Calculated properties

Task: estimate the r²SCAN shifted to the HSE06 gap result for TlLa(SeO3)2 [C2/c, #15].
Answer: refractive index at long wavelengths 1.92, electronic permittivity 3.69, refractive index at 589 nm 1.96, birefringence at long wavelengths 0.122, birefringence at 589 nm 0.132 and Abbe number 31

Task: estimate the r2SCAN result for Fe2CoGa [P4/mmm, #123].
Answer: formation energy -0.14 eV per atom

Q: What does r²SCAN+rVV10 give for YPuCl6 [C2, #5]?
A: The formation energy is -2.54 eV per atom.

Q: What does r²SCAN+U+rVV10 give for FeC6O4Cl2·3H2O [C2/c, #15]?
A: The bulk modulus is 26 GPa.

Task: estimate the HSE06 result for MgHgUI6 [P312].
Answer: calculated band gap 1.38 eV

Task: estimate the r²SCAN+rVV10 shifted to the HSE06 gap result for CsZnCrSe3 [P21/m, #11].
Answer: calculated onset above band gap 0.30 eV, onset of direct absorption at 10 per μm 2.32 eV, direct absorption at 589 nm 2.6 per μm and efficiency of an ideal solar cell 0.5 μm thick by direct absorption 20.9 %

Task: estimate the r²SCAN+rVV10 result for C17H9Cl2NO3Pb [P-1, #2].
Answer: elastic constant (C44) 11.1 GPa, elastic constant (C55) 5.8 GPa, elastic constant (C66) 5.5 GPa, elastic constant (C14) 2.1 GPa, elastic constant (C15) -1.1 GPa and elastic constant (C16) 0.2 GPa

Task: estimate the r²SCAN+rVV10 result for BaCuScTe3 [Cmcm].
Answer: formation energy -1.37 eV per atom